First-principles data

## Mn2Pd2Au (C2/m, #12)
r²SCAN results
Mn–Pd nearest-neighbor distance: 2.71 angstrom
Mn–Au nearest-neighbor distance: 2.74 angstrom

## C17H14N2O4 (P-1, #2)
r2SCAN+rVV10 shifted to the HSE06 gap results
refractive index at 589 nm in a direction 41° from the b axis: 1.53
refractive index at 589 nm for light polarized at 19° to a: 1.97
n (λ = 589 nm, E at 34° to c): 2.41

## Ba4SrMn2O9 (P321, #150)
r2SCAN+U results
separation of the two highest valence bands in the VBM spin channel: 0.03 eV

## ScIrIn2 (Cmcm, #63)
r²SCAN results
ωp: 4.32 eV
root-mean-square Fermi velocity: 5.51 ×10⁵ m/s
figure of merit ρ0λ: 15.4 ×10⁻¹⁶ Ω m²
lowest plasma frequency ωp: 3.89 eV
ωp,max: 4.95 eV
resistivity × MFP along the best axis: 12.1 ×10⁻¹⁶ Ω m²